Calculated properties

| compound | symmetry | system | method | average volume per atom [Å³ per atom] |
|---|---|---|---|---|
| orthorhombic Ba3Ti2SnO9 | Cmmm, #65 | -1.2% [100] uniaxial strain | r²SCAN+D3(BJ)-ATM | 13 |